We ran r2SCAN on HSE06 geometries on a complex of a Ca atom occupying an Al lattice site and a Ca atom occupying an Al lattice site in wurtzite AlN in #186 (charge +1, spin 3/2, about C1 symmetry, nucleus: Al with 4 N at 1.85 to 1.90 Å, 3.54 Å from the atom with the most spin) (remark: the ground state is unsure; the isotropic part lacks core polarization) and found that its a_iso(²⁷Al) is -9.30 MHz and its ²⁷Al dipolar hyperfine coupling b (A∥ = a_iso + 2b) is 0.21 MHz.